Computed values

* HZO (Pc, No. 7), vacancy on the O sublattice next to Ta on the Hf site, polar orthorhombic polymorph, (001) planes occupied alternately by hafnium and zirconium, net charge -2, electron spin 1/2, at the oxygen position averaging 2.11 Å from 1 Hf and 2 Zr, symmetry close to C1: HSE06 hybrid DFT total spin population on the Hf atoms 0.00 electrons, total spin population on the O atoms 0.20 electrons, total spin population on the Ta atoms 0.62 electrons, total spin population on the Zr atoms 0.17 electrons
* tetragonal Hf0.5Zr0.5O2 in P42/nmc with Gd at 12.5% and Si at 6.25% of the cation sites and O vacancies at 3.12% of the O sites for charge neutrality, stress-free, Hf13Zr13Gd4Si2O62 SQS supercell, one configuration: HSE06 hybrid DFT (remark: the same calculation in r2SCAN+rVV10 missed its lab check; the tetragonal cell is distorted, and is tetragonal only on average) εr^S (static, mean) 30.3, lowest principal static dielectric constant at constant strain 25.5, intermediate principal component of the static permittivity tensor (clamped) 31.4, largest principal static dielectric constant at fixed strain 33.9
* beta-Ga2O3 (C2/m), S on O's site next to a vacancy of Ga, charge -3, on the Ga site with 4 O at 1.84 to 1.87 Å, the Ga site with 4 O at 1.84 to 1.87 Å, the Ga site with 4 O at 1.84 to 1.87 Å and the O site with 3 Ga at 1.84 to 1.94 Å, atom: Ga with 5 O at 1.95 to 2.12 Å and 1 S at 2.23 Å, 2.2 Å from the defect: HSE06 ΔSCF on r2SCAN geometries (remark: such values missed their lab check, which had only other elements) Ga 2p XPS chemical shift vs. the equivalent site in the defect-free crystal -0.97 eV, Ga 2p core-level binding energy shift relative to the average over Ga sites in the perfect crystal -1.01 eV
* β-silicon nitride (P6_3/m, No. 176), Fe at an interstitial site, ground-state structure at each charge state q: DD-r2SCAN (remark: the supercell may bias an open shell's anisotropy; not checked against measurements) isotropic elastic dipole in charge state +1 with the Fermi level at the VBM (positive for lattice expansion) 3.1 eV
* a single Ta adatom on Os(0001): DFT (PBEsol) (remark: the same calculation in r2SCAN+rVV10 missed its lab check on barriers) lowest-barrier direction's hop activation energy 0.585 eV
* hafnia (Pca2_1, No. 29), H at an interstitial site next to La on the Hf site, charge +1, spin 1/2, about C1 symmetry, nucleus: O with 1 O at 2.07 Å, 2 Hf at 2.09 to 2.11 Å and 1 La at 2.30 Å, with the most spin: HSE06 hybrid DFT (remark: a lower, rearranged state exists; the electron may be partly the host's own) ¹⁷O isotropic hyperfine coupling constant -60.3 MHz, ¹⁷O dipolar hyperfine coupling T (A∥ = a_iso + 2T) -86.5 MHz, eQV_zz/h at the ¹⁷O nucleus -8.87 MHz, η_EFG 0.39, Voronoi atomic spin population ρ 0.523 electrons, spin-up minus spin-down s occupation in the atom's PAW sphere 0.011 electrons
* 4H-silicon carbide (P6_3mc, No. 186), Mn at an interstitial site, 4H host, defect charge +1: r2SCAN + T-matrix (remark: not checked against measurements; the defect's scattering is probably a little low; a charged defect's resonance can depend on the cell's size) ν_res, lowest resonant scattering frequency of phonons, sharp or broad, from phase shifts 8.8 THz
* amorphous In-Zn oxide (In:Zn = 1:3), In atom (with a share of the trapped electrons; neighbours O at 2.11, 2.31, 2.34 and 2.34 Å; nearest metal Zn at 2.61 Å; 2.2 Å from the defect) at an O vacancy holding one H (charge -1; as H on metal; the missing O was bonded to 1 In and 3 Zn; nearest metals Zn at 1.9 Å, Zn at 2.1 Å, Zn at 2.1 Å, In at 2.2 Å and Zn at 3.1 Å): r2SCAN meta-GGA (remark: a learned potential made the glass; it may ionize in a larger cell; metals trap two of the electrons, and in HSE06 such forms are almost never as stable as charge +1) ns(defect) − ns(no defect) within the same atom's sphere 0.17